| Crystal | System | Method | Result |
|---|---|---|---|
| saddle point for the gas-phase Pt(CH2CHCH2)2 + Ga(CH3)3 → Pt(CH2CHCH2)(CH3) + Ga(CH2CHCH2)(CH3)2 ligand-exchange reaction | singlet path | ωB97X-D3(BJ) | breaking Pt–C bond length 2.13 Å; MBO of the breaking Pt–C bond 1.29; breaking Ga–C bond length 2.35 Å; MBO of the breaking Ga–C bond 0.45; forming Pt–C bond length 2.23 Å; Mayer bond order of the forming Pt-C bond 0.59 |
| the transition state of the gas-phase protolysis Pt(CH3)3Cp + HCOOH → Pt(HCOO)(CH3)3 + CpH | singlet path | ωB97X-D3(BJ) | breaking Pt–C bond length 2.40 Å; MBO of the breaking Pt–C bond 0.67; breaking H–O bond length 1.25 Å; MBO of the breaking H–O bond 0.42; forming Pt–O bond length 2.19 Å; Mayer bond order of the forming Pt-O bond 0.34 |